{"compound": "non-crystalline In–Ga–Zn oxide with [In]:[Ga]:[Zn] = 1:3:6", "system": "Zn atom (bonded to 4 O at 1.89 to 2.01 Å), defect-free, melt-quenched sample 4", "method": "LAK on r2SCAN geometries", "remark": "such values missed their lab check; a learned potential made the glass", "⁶⁷Zn NMR quadrupolar coupling parameter C_Q [MHz]": -18.9}
{"compound": "H interstitial in amorphous InGaZnO4 (cooling rate 3 K/ps)", "method": "DD-PBE0", "remark": "a learned potential made the glass; not checked against measurements", "site-to-site spread (1σ) in the (+1/-1) defect level with only the hydride included in charge state -1 [eV]": 0.15}
{"compound": "non-crystalline In–Ga–Zn oxide with [In]:[Ga]:[Zn] = 1:3:2", "system": "Zn atom (bonded to 4 O; 3.85 Å from the defect) at an O vacancy (charge +2; the missing O was bonded to 1 In, 1 Ga and 1 Zn; nearest metals Zn at 2.4 Å, In at 2.5 Å, Ga at 2.8 Å, Zn at 3.1 Å and Zn at 3.3 Å)", "method": "r²SCAN", "remark": "such values missed their lab check; a learned potential made the glass; the sign means little, as η is near 1", "⁶⁷Zn NMR quadrupolar coupling parameter C_Q [MHz]": -23.3, "quadrupolar asymmetry parameter ηQ": 0.90}
{"compound": "gaseous LaCl3(OH2)", "system": "name: aquatrichlorolanthanum", "method": "ωB97M-V without VV10//ωB97X-D3(BJ)", "remark": "not checked against measurements", "mean static electronic polarizability volume α′ [Å^3]": 14.2}
{"compound": "gas-phase dissociation SnMe2(OH) → SnMe(OH) + CH3", "method": "ωB97M-V//ωB97X-D3(BJ)", "remark": "not checked against measurements", "BDE at 0 K [eV]": 1.27}
{"compound": "atomic C on the Ir(111) surface", "system": "1.7 C atoms/nm², most stable site", "method": "rev-vdW-DF2", "remark": "this method missed its lab check on pure metals", "ΔE_ads(C) vs. CH4(g) − 2 H2(g) (< 0 exothermic) [eV]": 1.47}
{"compound": "Rh(CH2CHCH2)3 on O/Rh(111) at an O precoverage of 5.1 atoms/nm²", "system": "1.57 nm² surface supercell", "method": "RPBE//rev-vdW-DF2", "remark": "the same calculation in rev-vdW-DF2 missed its lab check on clean surfaces", "surface binding energy of the adsorbate, Eb (negative if bound) [eV]": 0.23}
{"compound": "solution-phase oxidation by HO2⁻ of the Ge–Si linkage in GeH(OH)2–SiH3 (a cluster mimicking SiGe, with water as solvent)", "system": "with 3 extra water molecules treated explicitly, 1 mol L⁻¹ etchant, oxidation via a multistep mechanism", "method": "ωB97M-V/C-PCM//B3LYP-D4", "remark": "this method missed its lab check; the change with temperature is unreliable; ωB97M-V's barriers for Ge and SiGe are far above those from measured etch rates", "common logarithm of the transition-state theory (TST) rate per bond per second in 1 molar etchant at 80 °C": 8.9}
{"compound": "H-covered GaN(000-1)", "system": "reaction Ga(CH3)3(g) + H* → Ga(CH3)2* + CH4(g) (exchange with a surface group; the molecule's C atom bonds to the surface group's H atom, and the rest of the molecule stays on the surface) at a surface N atom, H on three top atoms in four, 1.05 nm² cell", "method": "transition-state theory on RPBE//r2SCAN+rVV10", "remark": "not checked against measurements", "log10 of the rate in s⁻¹ per unoccupied site for gas-phase reactant at 1 Torr crossing the barrier at 700 °C": -4.8, "log10 of the rate in s⁻¹ per unoccupied site for gas-phase reactant at 1 Torr crossing the barrier at 900 °C": -3.9, "log10 of the rate in s⁻¹ per unoccupied site for gas-phase reactant at 1 Torr crossing the barrier at 1100 °C": -3.3, "log₁₀ of the first-order rate constant for reaction from the adsorbed state, in s⁻¹, at 700 °C": 7.5, "log₁₀ of the first-order rate constant for reaction from the adsorbed state, in s⁻¹, at 900 °C": 8.6}
{"compound": "Si(OEt)4 adsorbed on bare rutile TiO2(110)", "system": "coverage 0.87 per nm², intact", "method": "ωB97M-V//r2SCAN+rVV10", "remark": "not checked against measurements; depends on the slab's thickness; at best metastable, as a reacted form is lower in r2SCAN+rVV10", "adsorption energy, negative when adsorption is favourable [eV]": -2.32}
{"compound": "O vacancy in the vicinity of the a-InGaZnO4/a-SiO2 interface (model no. 2)", "system": "2.1 Å into the amorphous InGaZnO4 from interface 2, total charge 0, reaction: the O vacancy + H2 → 2 H on its cations", "method": "r2SCAN+rVV10 + transition-state theory with a kT/h prefactor", "remark": "one path at one site in one model; the H2 is bound to the site; a lower spin state wasn't relaxed; not checked against measurements", "log10 k_−1 (k_−1 in s⁻¹, reverse step, ZPE-corrected) at 125 °C": 0.2, "log10 k_−1 (k_−1 in s⁻¹, reverse step, ZPE-corrected) at 400 °C": 5.6}
{"compound": "Sr-doped polar orthorhombic HfO2 (Pca2₁) with Sr on 3.12% of cation sites and charge-compensating vacancies on 1.56% of O sites", "system": "biaxially strained (-2%) (111) film, single Hf31SrO63 SQS, coherent polarization reversal through the tetragonal structure", "method": "r2SCAN+rVV10", "remark": "this method missed its lab check; the tetragonal structure is distorted; real films switch at far lower fields", "intrinsic coercive field from max. dE/dP along the path, forward switching [MV/cm]": 17.9, "intrinsic coercive field from max. dE/dP along the path, backward switching [MV/cm]": 9.3}
{"compound": "CpH adsorbed on Si-terminated tetragonal MoSi2(112)", "method": "rev-vdW-DF2", "remark": "this method missed its lab check on binding energies", "harmonic-oscillator adsorption free energy at 10 Pa, 200 °C [eV]": -0.41, "harmonic-oscillator adsorption free energy at 10 Pa, 300 °C [eV]": -0.12, "harmonic-oscillator adsorption free energy at 10 Pa, 400 °C [eV]": 0.16}
{"compound": "CH3CCHC(CH2)O* on Mo(321)", "method": "r2SCAN+rVV10//rev-vdW-DF2", "remark": "the same calculation in rev-vdW-DF2 missed its lab check", "E_form (ref. CH4(g), H2O(g), H2(g)) [eV]": 2.92}
{"compound": "fluorine-passivated silicon (111) surface", "system": "reaction H2(g) + F* → H* + HF(g) (exchange with a surface group; the two bonds swap partners) at a surface Si atom, surface cell area 1.15 nm²", "method": "transition-state theory on HSE06-D3(BJ)//r2SCAN+rVV10", "remark": "not checked against measurements", "log10 of the rate in s⁻¹ per unoccupied site for gas-phase reactant at 1 Torr crossing the barrier at 400 °C": -11.9, "log10 of the rate in s⁻¹ per unoccupied site for gas-phase reactant at 1 Torr crossing the barrier at 600 °C": -8.1, "log10 of the rate in s⁻¹ per unoccupied site for gas-phase reactant at 1 Torr crossing the barrier at 800 °C": -5.8, "log10 of the rate in s⁻¹ per unoccupied site for gas-phase reactant at 1 Torr crossing the barrier at 1000 °C": -4.2}
{"compound": "the reaction Rh(acac)3* + H* → Rh(acac)2* + Hacac* on Al/Rh-terminated RhAl(110)", "system": "Hacac: acetylacetone (enol), acac: acetylacetonate", "method": "harmonic transition-state theory on r2SCAN+rVV10//rev-vdW-DF2", "remark": "the same calculation in rev-vdW-DF2 missed its lab check on barriers; a lower path, on which other bonds change too, may exist; only an estimate, as no saddle converged", "log10 of the forward rate coefficient in s⁻¹ per surface site at 200 °C, for unit coverages of the reactants": 3.6, "log10 of the forward rate coefficient in s⁻¹ per surface site at 300 °C, for unit coverages of the reactants": 5.3, "log10 of the forward rate coefficient in s⁻¹ per surface site at 400 °C, for unit coverages of the reactants": 6.6, "log10 of the reverse reaction rate per site in s⁻¹ at unit coverages and 300 °C": -9.5}
{"compound": "Zn interstitial in a-Ta50Si20N30", "system": "starting positions at the largest voids, after relaxation, mean over sites", "method": "r²SCAN", "remark": "a learned potential made the glass", "Bader charge of Zn at its equilibrium site [e]": -0.16, "Bader volume of Zn at its equilibrium site [Å^3]": 14.0, "Zn magnetic moment at the energy minimum [μB]": 0.0, "nearest-neighbor distance of Zn in the relaxed structure [Å]": 2.23}
{"compound": "pair of neutral C and N atoms in vacuum", "system": "lowest-energy state found, ratio of the interatomic potential to the unscreened nuclear repulsion", "method": "scalar-relativistic r2SCAN", "remark": "not checked against measurements", "φ(r = 0.05 Å)": 0.726, "φ(r = 0.07 Å)": 0.652, "φ(r = 0.1 Å)": 0.562, "φ(r = 0.125 Å)": 0.498, "φ(r = 0.15 Å)": 0.441, "φ(r = 0.2 Å)": 0.345}
{"compound": "cubic Y2O3", "space_group": "Ia-3", "system": "Mg on Y's site, on the 24d site with 6 O neighbours at a mean 2.28 Å, with the pure elements as reservoirs", "method": "HSE", "remark": "a hybrid suits this metal reservoir poorly; not checked against measurements", "E_form (EF at midgap) [eV]": 4.18, "q minimizing the formation energy E_f(q) at EF = Eg/2 above the VBM [e]": -1, "defect formation energy of the +3 charge state for EF at the valence band edge [eV]": 3.88, "defect formation energy of the +2 charge state for EF at the valence band edge [eV]": 3.94, "defect formation energy of the +1 charge state for EF at the valence band edge [eV]": 4.62, "defect formation energy of the -1 charge state for EF at the valence band edge [eV]": 7.00}
{"compound": "gas-phase dissociative electron attachment e⁻ + SiH2(NHtBu) → SiH(NHtBu)⁻ + H", "method": "ωB97M-V//ωB97X-D3(BJ)", "remark": "not checked against measurements", "thermochemical threshold Eth(0 K) [eV]": 2.11}
{"compound": "gaseous MnI", "system": "name: manganese monoiodide", "method": "ωB97X-D3(BJ)", "r(Mn-I) [Å]": 2.573}
{"compound": "non-crystalline Al2O3 with 7.2 F atoms per square nanometre", "system": "ligand transfer F* + SiCl3(CH3) → Cl* + SiFCl2(CH3), which hands Cl to a top Al atom (originally bonded to 2 O and 2 F), surface unit cell of 1.11 nm²", "method": "r2SCAN+rVV10", "remark": "one patch of a glass that a learned potential made; the surface is metastable, as it has a lower form", "TS Bader partial charge on the reacting Al atom [e]": 2.60, "TS Bader partial charge on the reacting F atom [e]": -0.89, "TS Bader partial charge on the reacting Si atom [e]": 2.97, "TS Bader partial charge on the reacting Cl atom [e]": -0.78}
{"compound": "TiBr4 adsorbed on α-quartz SiO2(0001) with 9.7 × 10¹⁴ geminal silanols per cm²", "system": "adsorbed without dissociation, 0.70/nm²", "method": "r2SCAN+rVV10", "d_min(Ti_ads-O_surf) [Å]": 2.28, "shortest O-H···Br hydrogen bond length, from surface H to acceptor Br [Å]": 2.54, "maximum change in Br–Ti bond length upon adsorption [Å]": 0.062}
{"compound": "NiAl", "space_group": "Pm-3m", "system": "dissolved Zr, rich limits set by the pure elements or spontaneous vacancies, ignoring other compounds", "method": "RPBE on r2SCAN geometries", "remark": "the same calculation in r2SCAN missed its lab check; this route is in doubt", "equilibrium activation energy Q for diffusion via Ni vacancies in the Ni-rich limit, measured from its lowest-energy site [eV]": 6.10, "equilibrium activation energy for diffusion by the Al vacancy mechanism, relative to its most stable site (Ni-rich limit) [eV]": 2.24, "equilibrium activation energy for diffusion by the Ni vacancy mechanism, relative to its most stable site (Al-rich limit) [eV]": 2.98, "equilibrium activation energy Q for diffusion via Al vacancies in the Al-rich limit, measured from its lowest-energy site [eV]": 3.28}
{"compound": "a-HfO2 surface at a coverage of 6.7 OH/nm²", "system": "band of the bend of OH bonded to Hf (mixed with the bend of OH bonded to two Hf; the higher in wavenumber of 2 such; one mode per cell), 1.2 nm² supercell", "method": "GGA-PBEsol", "remark": "such values missed their lab check in r2SCAN+rVV10; one small patch, and a learned potential made the glass", "ν̃_harm [cm^-1]": 832}
{"compound": "layered hexagonal (held flat) GaN with Lu on 4.17% of the cation sites", "system": "stress-free, one quasi-random Ga46Lu2N48 cell", "method": "r²SCAN", "remark": "not checked against measurements", "lattice constant a [Å]": 3.328, "lattice constant c [Å]": 4.738}
{"compound": "Cl overlayer of adatoms on Si-terminated Mo5Si3(110)", "system": "1.01 nm² surface supercell", "method": "RPBE//rev-vdW-DF2", "remark": "not checked against measurements; the surface itself rearranges", "average formation energy per adsorbate at a coverage of 14.9 nm⁻², relative to gas-phase Cl2 [eV]": -0.53}
{"compound": "t-Hf0.5Zr0.5O2 (P42/nmc) with 9.38% N on the anion sites and 4.69% compensating O vacancies (per O site)", "system": "cell and ions relaxed to zero stress, single Hf16Zr16O55N6 SQS cell", "method": "r2SCAN+rVV10", "remark": "this method missed its lab check", "average low-frequency dielectric constant at constant strain": 35.7, "ε_min^S (static, smallest principal value)": 22.7, "intermediate principal component of the static permittivity tensor (clamped)": 34.8, "ε_max^S (static, largest principal value)": 49.6}
{"compound": "Sc-on-Li substitutional defect at the 180° ferroelectric domain wall parallel to (11-20) in R3c LiNbO3", "system": "Y wall, q = +2, defect at rhombohedral fractional coordinates (0.25, 0.25, 0.25) of the non-polar parent, wall area per defect 82 Å²", "method": "r2SCAN on r2SCAN+rVV10 geometries", "remark": "not checked against measurements; uncorrected for its images' field, which can attract the wall", "binding energy of the defect to the domain wall, positive for attraction [eV]": 0.018, "energy difference between the two domains (absolute value) [eV]": 0.001}
{"compound": "O-vacancy defect near the interface of an amorphous Al2O3 film on amorphous SiO2", "system": "within a-SiO2, 4.5 Å beyond interface 2, first shell of 2 Si", "method": "HSE", "remark": "one site in one model; this method missed its lab check", "29Si isotropic hyperfine interaction at the main spin-bearing atom, charge state +1 [MHz]": -1218.4}
{"compound": "the gas-phase reaction W(SiMe3)F5 → WF5 + SiMe3", "method": "PBE0-D3(BJ)", "W-L bond length in the reactant (L = leaving ligand, bound through Si) [Å]": 2.618, "cumulative Wiberg-Mayer bond order of the leaving ligand to the remaining fragment": 0.74, "inverse compliance constant of the breaking bond [N/m]": 132, "q_Bader(LG), reactant (LG = leaving group) [e]": 0.55, "De to unrelaxed fragments [kJ/mol]": 246}
{"compound": "one Sn atom on free-standing monolayer h-BN with a four-atom hole (one B and its three neighbours)", "method": "HSE06+rVV10 on r2SCAN+rVV10 geometries", "remark": "not checked against measurements; assumes that the spin changes freely", "ΔE‡ for passage through the sheet from the most stable site [eV]": 1.69}